{"compound": "melt-quenched amorphous InGaZnO₄ (quench rate 270 K/ps)", "system": "Zn atom (bonded to 4 O; 2.55 Å from the defect) at interstitial H (charge +1; as a hydroxyl; nearest metals Ga at 2.4 Å, Zn at 2.6 Å, Ga at 2.6 Å, In at 2.7 Å and In at 2.7 Å)", "method": "DFT-r2SCAN", "remark": "such values missed their lab check; a learned potential made the glass", "⁶⁷Zn NMR quadrupolar coupling parameter C_Q [MHz]": 34.0, "η (EFG)": 0.32}
{"compound": "amorphous 1:1:4 indium-gallium-zinc oxide", "system": "Zn atom (bonded to 4 O at 1.97 to 2.09 Å), sample 1, generated by quenching, no defect introduced", "method": "DFT-r2SCAN", "remark": "such values missed their lab check; a learned potential made the glass; the sign means little, as η is near 1", "⁶⁷Zn NMR quadrupolar coupling parameter C_Q [MHz]": -10.6, "η (EFG)": 0.96}